Fe3CoPt4 (P4/mmm), (110) surface, 7.6 Å film by PBEsol => WF 5.1 eV
Sr3AgIn, (001)-oriented film, ~11 Å slab cut parallel to the {110} planes of the tetragonal parent structure by MVS => WF 3.0 eV
monoclinic Hf2Mo3Si4(010) (P21/c, #14), 10.0-Å-thick slab by vdW-DF3-opt2 => WF 4.1 eV
BaMnP2S8 (P-3), (11-20) surface, 8.7 Å film by LDA => WF 5.8 eV